DFT results

Q: What does r2SCAN+U give for Mg2FeSbO6 [P21/m]?
A: The electron DOS effective mass is 28 m₀, the effective density of states for electrons at T = 300 K is 3.6e+21 per cm³, the energy of the next same-spin conduction band above the lowest conduction band is 0.00 eV, the hole effective mass is 6.9 m₀, the valence band DOS mass is 12 m₀ and the effective valence band density of states (300 K) is 1e+21 per cm³.

Q: What does DFT (r2SCAN) give for IrFrO$_3$ [P6$_3$/mmc]?
A: The colour parameter L* is 47, the colour parameter a* is 10, the color parameter b* is -10 and the colour coordinate C* (CIELAB) is 15.

Task: estimate the DFT (r2SCAN) result for GaZn$_2$Sc$_2$ [C2/m].
Answer: per-atom electron population of the occupied Ga(4p) states 3.3 and centroid of the occupied Ga 4p PDOS (E$_F$ = 0) -2.56 eV

Q: What does DFT (r2SCAN) give for orthorhombic Na2CoSe2 [Ibam, orthorhombic]?
A: The electron DOS effective mass is 19 m₀, the effective density of states for electrons at T = 300 K is 2.1e+21 per cm³, the energy of the next same-spin conduction band above the lowest conduction band is 0.00 eV, the hole effective mass is 1.8 m₀, the valence band DOS mass is 4.1 m₀ and the effective valence band density of states (300 K) is 2.1e+20 per cm³.